We ran r2SCAN meta-GGA on the (100) surface of Cs2PbCl2Br2 [I4/mmm] (5.6 Å film) and found that its surface energy γ is 0.1 J/m². We ran GGA-PBEsol on Te substituting for I (site 1 of 4) in Rb2FeI4 [P21] (1 in 16) (remark: doubtful) and found that its calculated largest eigenvalue gap in the neighborhood of the Fermi level is 0.347 eV. When a Cu-for-Ga substitution in chalcopyrite AgGaSe2 [No. 122] (site fraction 1/8) is calculated with r2SCAN+D4 (remark: doubtful: the moment doesn't fit the electron count, so bands are partly filled on this k-mesh), the total spin moment per cell is 1.192 μ_B and the highest spin magnetic moment among all atomic sites is 0.206 μ_B. When Se substituting for Sn in chalcopyrite CdSnP2 [I-42d] (1 in 8) is calculated with DFT-LDA (remark: doubtful: it includes the strain energy of another functional's geometry), the substitution energy is 2.2 eV. We ran HSE06 hybrid DFT on monoclinic Nb-Mo compound NbMo5(010) [No. 12] (8.9 Å thick layer) and found that its calculated bandgap energy is 0.0 eV. When a Se-for-I substitution in orthorhombic ICl [No. 63] (site fraction 1/16) is calculated with DFT-LDA, the total spin moment per cell is 0.999 μ_B and the highest spin magnetic moment among all atomic sites is 0.436 μ_B. When orthorhombic Mn-Ga-Al-In compound Mn4Ga4AlIn3 [No. 44] is calculated with GGA-PBEsol (remark: not the ground state), the bulk modulus B is 89 GPa. When a neutral Se vacancy (site 3 of 3) in rhombohedral Mo2Se3Te [No. 160] (calculated in a cell of 24 atoms) is calculated with r2SCAN+rVV10, the calculated electronic gap between occupied and empty levels is 0.074 eV. We ran r2SCAN+D3(BJ)-ATM on an Y-for-Sr substitution (site 1 of 2) in tetragonal Sr3Zr2RuO9 (strontium zirconium ruthenium oxide) [No. 123] (site fraction 1/6) and found that its substitution energy is -0.1 eV. We ran GGA-PBEsol on a Zn-for-Co substitution (4-fold site) in cubic Ti4Co7Ge6 (titanium cobalt germanide) [No. 229] (site fraction 1/14) and found that its density of states within about 0.4 eV of the Fermi energy is 0.746 states/eV per atom. When the (010) surface of MgInBi [Pnma] (10.0 Å film) is calculated with GGA-PBEsol, the density of states within about 0.2 eV of the Fermi energy is 0.374 states/eV per atom. When tetragonal Ag2ClBr(110) [No. 122] (6.4 Å thick layer) is calculated with MS2, the calculated bandgap energy is 2.2 eV.